Calculated properties

AgCrTe2 (R3m), +3% biaxial strain in the (0001) plane / DFT (LDA) / lowest optical-branch frequency at the BZ center (negative for an imaginary mode) 60.93 cm⁻¹
tetragonal Co7Ta (P4/mmm) / PET-OMat-S (machine-learned potential) / lowest optical-branch frequency at the BZ center (negative for an imaginary mode) 122.8 cm⁻¹
rhombohedral GaY4N5 (R3m) / PET-MAD-S 1.6 (machine-learned potential) / lowest optical-branch frequency at the BZ center (negative for an imaginary mode) 48.07 cm⁻¹
orthorhombic CrTaN2 (Pmm2) / PET-OMat-S (machine-learned potential) / lowest optical-branch frequency at the BZ center (negative for an imaginary mode) 204.1 cm⁻¹
trigonal AlGa3Sb4 (P3m1) / DFT-PBE / lowest optical-branch frequency at the BZ center (negative for an imaginary mode) 35.23 cm⁻¹
CaMgZn4As4 (P2/m) / PET-MAD-S 1.6+D3(BJ) (machine-learned potential) / lowest optical-branch frequency at the BZ center (negative for an imaginary mode) 64.09 cm⁻¹
Ti4TaN5 (Immm) / SevenNet-0 (machine-learned potential) / lowest optical-branch frequency at the BZ center (negative for an imaginary mode) 92.29 cm⁻¹
CsPbBr2I (P4/mmm) / PET-OMat-S (machine-learned potential) / lowest optical-branch frequency at the BZ center (negative for an imaginary mode) -26.86 cm⁻¹
B2 ScRu (Pm-3m), -3% uniaxial strain along [110] / SevenNet-l3i5 (machine-learned potential) / lowest optical-branch frequency at the BZ center (negative for an imaginary mode) 154.4 cm⁻¹
TiO2-B, pressurized to 2 GPa / DFT-PBE / lowest optical-branch frequency at the BZ center (negative for an imaginary mode) 118.2 cm⁻¹
O3-NaCoO2 (R-3m), +3% uniaxial strain along [1-100] / DFT-PBEsol / lowest optical-branch frequency at the BZ center (negative for an imaginary mode) 193.1 cm⁻¹
Lu2CoZrO6 (Fm-3m) / MACE-MPA-0 (machine-learned potential) / lowest optical-branch frequency at the BZ center (negative for an imaginary mode) -343.3 cm⁻¹